Simulation summary

Within r2SCAN+rVV10, initially bare WO3(001) (monoclinic phase) + 1.8 HCl/nm² adsorbed (1.08 nm² slab cell) (remark: from a provisional projection) is found to have an average ICOHP of the Cl-W bonds for added Cl coordinated to 1 W of -4.85 eV and an average covalent bond order ICOBI between Cl and W for newly added Cl bonded to 1 W of 0.82.